Computed values

Bi$_{2}$MgNiO$_{6}$ in P2$_{1}$/c by DFT-HSE06 => magnitude of the largest Ni magnetic moment within atomic spheres 1.70 μ_B, magnitude of the largest O magnetic moment within atomic spheres 0.14 μ_B
SrPbMnCl$_{6}$ in P$\bar{3}$1c by r2SCAN+U+rVV10 => Pb 6s orbital occupancy per atom 2.0, occupied Pb 6s band center relative to the valence band maximum -6.20 eV, Pb 6p orbital occupancy per atom 1.2, Mn 3d orbital occupancy per atom 5.2, occupied Mn 3d band center relative to the valence band maximum -2.76 eV, Cl 3p orbital occupancy per atom 5.6
RbRuBrCl6 in P1 by r2SCAN+rVV10 => Rb 4p orbital occupancy per atom 6.0, occupied Rb 4p band center relative to the valence band maximum -9.72 eV, Ru 4d orbital occupancy per atom 6.3, occupied Ru 4d band center relative to the valence band maximum -3.48 eV, Br 4p orbital occupancy per atom 4.9, occupied Br 4p band center relative to the valence band maximum -2.76 eV
SrVF$_{5}$ in P2$_{1}$/c by r2SCAN+U => elastic tensor component C$_{46}$ 0.1 GPa